First-principles data

Mg on Zr's site next to N on O's site in monoclinic ZrO2 in P21/c (charge +2, spin 1/2, on the O site with 3 Zr at a mean 2.09 Å, about C1 symmetry, nucleus: Zr with 7 O at 2.05 to 2.29 Å, 3.09 Å from the atom with the most spin) was studied in HSE06 hybrid DFT (remark: the isotropic part is numerically unsure by about 3 MHz; the isotropic part lacks core polarization), where its isotropic ⁹¹Zr hyperfine coupling a equals -15.2 MHz.